DFT results

Task: estimate the r²SCAN result for the (100) surface of HfNiAl [Imma] (spin polarization neglected).
Answer: work function 4.21 eV

Task: estimate the r²SCAN result for the (101̄0) facet of NaNbTe₂ [P6₃/mmc, no. 194].
Answer: work function 3.56 eV

Q: What does r²SCAN give for the (101) surface of PbYO [P4/nmm]?
A: The work function is 3.58 eV.

Q: What does r2SCAN+rVV10 give for the (001) surface of K5SnO3 [C2/m]?
A: The work function is 1.45 eV.

Task: estimate the r²SCAN result for the (0001) surface of Ir5Pt2 [R-3m].
Answer: work function 5.55 eV

Task: estimate the r²SCAN result for the (111) surface of TaNiB [Cmcm] (spin polarization neglected).
Answer: work function 4.63 eV

Task: estimate the r²SCAN result for the (112) surface of CaGa$_4$ [I4/mmm].
Answer: work function 3.94 eV

Task: estimate the r²SCAN result for the (210) surface of PtCuBe4 [F-43m].
Answer: work function 4.58 eV

Task: estimate the r²SCAN result for the (102) surface of Hf$_5$Si$_4$ [P4$_1$2$_1$2].
Answer: work function 3.98 eV

Task: estimate the PBEsol result for the (100) surface of HfZn [Cmcm].
Answer: work function 3.55 eV

Task: estimate the rev-vdW-DF2 result for the (0001) surface of Lu$_2$Mg$_2$Rh$_3$Te$_8$ [R$\bar{3}$m].
Answer: work function 5.04 eV

Task: estimate the r²SCAN result for the (010) surface of Mo$_2$P (dimolybdenum phosphide) [Pnma].
Answer: work function 4.06 eV

Q: What does r²SCAN give for the (211) surface of ScMg$_3$ [Pm$\bar{3}$m]?
A: The work function is 3.50 eV.

Task: estimate the r²SCAN result for the (116) surface of UCo$_2$B$_2$ [I4/mmm].
Answer: work function 3.44 eV

Task: estimate the r²SCAN result for the (10$\bar{1}$2) surface of Hf$_2$TaW$_3$ [P6$_3$/mmc].
Answer: work function 3.88 eV

Task: estimate the r²SCAN result for the (110) surface of Co$_2$MnGe [Fm$\bar{3}$m].
Answer: work function 4.63 eV

Task: estimate the r²SCAN result for the (110) surface of NbNiAl [F-43m] (no spin).
Answer: work function 4.16 eV

Task: estimate the r²SCAN result for the (151) surface of NbGaSi [Cmcm].
Answer: work function 4.11 eV

Q: What does r²SCAN give for the (110) surface of FeIrSn [F$\bar{4}$3m]?
A: The work function is 4.55 eV.

Q: What does r²SCAN give for the (001) surface of HoGa$_2$ (holmium digallide) [Imma]?
A: The work function is 2.94 eV.

Q: What does r2SCAN+D4 give for the (0001) surface of Sb$_4$Te [R$\bar{3}$m]?
A: The work function is 5.31 eV.

Task: estimate the r²SCAN result for the (0001) surface of CaTbPd$_2$P$_2$ [P6$_3$/mmc].
Answer: work function 1.56 eV

Q: What does r²SCAN give for the (100) surface of BaPtGe [P2$_1$3]?
A: The work function is 2.90 eV.

Q: What does r2SCAN+rVV10 give for the (110) surface of PaRu2In [Fm-3m]?
A: The work function is 3.80 eV.

Q: What does r²SCAN give for the (12$\bar{1}$) surface of ScNiPd$_4$Pt$_8$ [P$\bar{1}$]?
A: The work function is 5.17 eV.

Q: What does r²SCAN give for the (210) surface of TaNiP [Pnma] (spin polarization neglected)?
A: The work function is 4.43 eV.

Q: What does r2SCAN+rVV10 give for the (001) surface of NdCoSi [P4/nmm] (spin polarization neglected)?
A: The work function is 2.87 eV.

Q: What does r²SCAN give for the (10$\bar{1}$0) surface of Na$_3$IrHg$_2$Sn$_3$ [P$\bar{6}$2m]?
A: The work function is 3.29 eV.

Q: What does r²SCAN give for the (116) surface of Ac$_3$Ni$_4$Rh$_2$B$_6$C$_3$ [I4/mmm] (spin polarization neglected)?
A: The work function is 3.20 eV.

Q: What does r²SCAN give for the (201) surface of Co$_3$B (tricobalt boride) [Pnma]?
A: The work function is 4.70 eV.

Task: estimate the r²SCAN result for the (110) surface of TiW$_2$O$_6$ [P4$_2$/mnm].
Answer: work function 5.18 eV

Q: What does r²SCAN give for the (131) surface of Zr$_2$WC$_3$ [C2/m]?
A: The work function is 3.29 eV.